Calculated properties

crystal; space group; system; theory; remark; result
monoclinic HfO2; P2_1/c; (C_O–Cu_i) defect complex, charge 0, spin 1/2, on the O site with 4 Hf at a mean 2.20 Å, about C1 symmetry, nucleus: C with 1 Cu at 1.87 Å and 4 Hf at 2.20 to 2.33 Å, part of the defect and with the most spin; DD-PBE0 on HSE06 geometries; -; "isotropic HFCC for ¹³C 36.8 MHz; dipolar part of the ¹³C hyperfine interaction, (A∥ − A_iso)/2 53.1 MHz; net unpaired spin inside the atomic Voronoi polyhedron 0.615 electrons"
carbon dangling bond (C on a top-layer Si site, with three C neighbors) near the interface between SiO2 and the polar faces of 4H-SiC (model 4); -; 0.9 Å into the 4H-SiC from interface 1, the Si face, (0001), of 4H-SiC against SiO2, total charge 0, reaction: C-Cl + H2O → C-OH + HCl; RPBE + transition-state theory with a kT/h prefactor; "one path at one site in one model; an end point may not be fully relaxed; not checked against measurements"; "log10 of the backward rate constant in s⁻¹, including ZPE correction, at 125 °C -15.6; log10 of the backward rate constant in s⁻¹, including ZPE correction, at 400 °C -3.7"
Hf0.5Zr0.5O2:Er (Pca2₁, 6.25% cation-site substitution, 1.56% of O sites vacant for charge balance); -; (111) film at +2% biaxial strain, one quasi-random Hf15Zr15Er2O63 cell, uniform polarization reversal through the tetragonal structure; r2SCAN meta-GGA; "the same calculation in r2SCAN+rVV10 missed its lab check; real films switch at far lower fields"; "intrinsic Ec from the steepest slope of the path (forward) 7.0 MV/cm; backward-switching intrinsic Ec, from the steepest gradient of the energy–polarization path 5.9 MV/cm"
Ru; P6_3/mmc; suspended (10-10)-oriented film, 1.17 nm in thickness,, 10 atomic layers, both faces Ru-terminated and cut 0.78 Å above the next layer, with 8.7 H atoms/nm² adsorbed in an ordered layer on the top face; RPBE on rescaled r2SCAN geometries; functionals differ widely on its moments; "largest atomic moment, m_max 0.26 μ_B; lowest site magnetic moment (largest moment taken as positive) -0.03 μ_B; sum of local magnetic moments per 11-atom cell 0.25 μ_B"
V_O+H near the a-Al2O3/ZnO(11-20) interface; -; 0.5 Å into the amorphous Al2O3 from interface 1; HSE06 hybrid DFT; "one site in one model; a lower structure may be missing; the passivant doesn't stay bonded at the defect; its depth differs with its charge; not checked against measurements"; passivation reaction energy relative to H2 molecules, with the Fermi level at ZnO midgap (negative if exothermic) -1.24 eV
AlH2(pentane-2,4-dionate) adsorbed on Al-terminated NiAl(100); -; acac: acetylacetonate; rev-vdW-DF2; a bond is so stretched that an adsorbate may be little more than its pieces; "ΔZPE of adsorption -0.03 eV; Bader net charge Q_ads -2.16 e; adsorbate-induced work function change, one adsorbate per 1.0 nm² -0.22 eV; highest-frequency harmonic mode of the adsorbate 3060 cm^-1"
Ru2Al3; I4/mmm; Si diffusion via vacancies, starting from Si on Ru's site and a vacancy of Ru, whose lowest pair has Si moved to Al's site; RPBE on r2SCAN geometries; "not checked against measurements; may not be converged with the cell's size; the host rearranges differently round the pair and the lone vacancy"; solute–vacancy binding energy (positive = attractive) 1.11 eV
In2O3 (amorphous); -; In atom (bonded to 6 O at 2.10 to 2.35 Å), defect-free, quenched sample 6; HSE06 on r2SCAN geometries; "such values missed their lab check, which had only other elements; a learned potential made the glass"; ¹¹⁵In C_Q 183 MHz